Computed values

1. Sc₃HfZr₂Ru₃Ir₃ (Imm2): r2SCAN+SOC energy of formation -0.95 eV/atom
2. Ca2In2S5 (P-3m1): PET-OMAD-S+D3(BJ) (machine-learned potential) energy of formation -1.39 eV/atom
3. ordered Zr₀.₅Hf₀.₅S₁.₅Te₀.₅ (Cm): r2SCAN+D3(BJ) energy of formation -1.65 eV/atom
4. CuAg2O (C2/m): PBEsol energy of formation -0.10 eV/atom
5. NbAuAl (I4mm): WC (remark: doubtful: it includes the strain energy of another functional's geometry) energy of formation -0.32 eV/atom
6. La2AgGa10 (C2/m): HSE06 (remark: doubtful: it includes the strain energy of another functional's geometry) energy of formation -0.45 eV/atom
7. Fe5Si2Ge (I4/mmm): MACE-MPA-0 (machine-learned potential) energy of formation -0.24 eV/atom
8. Y₅Sc₃P₈ (R3̄m): HSE06 energy of formation -1.77 eV/atom
9. SrAu₂AgGe (Imm2): AM05 (remark: doubtful: it includes the strain energy of another functional's geometry) energy of formation -0.41 eV/atom
10. In4TeS (C2/m): PET-OMAD-S (machine-learned potential) energy of formation -0.23 eV/atom
11. Pd₂NiGe₄ (R3̄m): HSE06 (remark: doubtful: it includes the strain energy of another functional's geometry) energy of formation -0.29 eV/atom
12. Pd₂Au₂AgCu₂ (C2/m): PBEsol energy of formation -0.08 eV/atom
13. ZrPd2Cu (I4/mmm): r2SCAN energy of formation -0.62 eV/atom
14. Ge₁₃Si (R3): PET-OMAD-S (machine-learned potential) energy of formation 0.00 eV/atom
15. Mo₃VTeSSe₆ (Pm): LDA (remark: doubtful: it includes the strain energy of another functional's geometry) energy of formation -0.70 eV/atom
16. Pd₃NiSi₂Ge₂ (Pm): PBEsol energy of formation -0.52 eV/atom